Formula  Symmetry  System  Functional  Remark  Result
YIrPO  P4/nmm  -  LDA  -  near-Fermi-level density of states (DOS, window half-width ≈ 0.2 eV) 0.237 states/eV per atom
YCu2Al  R-3m  -  r²SCAN  -  near-Fermi-level density of states (DOS, window half-width ≈ 0.2 eV) 0.386 states/eV per atom; average electron speed at the Fermi level 6.502 10⁵ m/s; isotropically averaged Drude plasma energy 5.138 eV; in-plane Drude plasma frequency 5.733 eV; ħω_p,c 3.667 eV; ρ$_{0λ}$ averaged over transport directions 13.81 10⁻¹⁶ Ω m²
Mn$_2$InGe  I4mm  -  HSE06  doubtful: it relaxed to a cell whose proportions differ from the given one's by over 8%  near-Fermi-level density of states (DOS, window half-width ≈ 0.2 eV) 0.447 states/eV per atom; degree of spin polarisation around E$_F$ -37.98 %; largest single-site spin moment (m$_{max}$) 4.295 μB
Sn2Ge5C  Cmm2  +1.6% biaxial strain in the (100) plane, other dimensions held  r²SCAN  -  near-Fermi-level density of states (DOS, window half-width ≈ 0.2 eV) 0.116 states/eV per atom; strain energy per atom 6.278 meV per atom; mean biaxial stress (tension positive) 2.672 GPa
ZrMo$_2$CN$_2$  I4mm  -  rMS-RPBEl  -  near-Fermi-level density of states (DOS, window half-width ≈ 0.2 eV) 0.410 states/eV per atom
CaIrAl$_4$Si$_2$  P4/mmm  -  r2SCAN-L  -  near-Fermi-level density of states (DOS, window half-width ≈ 0.2 eV) 0.193 states/eV per atom
MgCdInBi  Pmmm  -  r2SCAN+SOC  -  near-Fermi-level density of states (DOS, window half-width ≈ 0.2 eV) 0.370 states/eV per atom; average electron speed at the Fermi level 9.457 10⁵ m/s
HfTiOS  R3m  -  r²SCAN  -  near-Fermi-level density of states (DOS, window half-width ≈ 0.2 eV) 0.455 states/eV per atom; average electron speed at the Fermi level 3.860 10⁵ m/s; isotropically averaged Drude plasma energy 4.350 eV; in-plane Drude plasma frequency 4.758 eV; ħω_p,c 3.392 eV; ρ$_{0λ}$ averaged over transport directions 13.30 10⁻¹⁶ Ω m²